Q: What does PBE0-1/3 give for Sr₂ScSbO₆ (space group C2/m)?
A: The bulk modulus K is 166 GPa.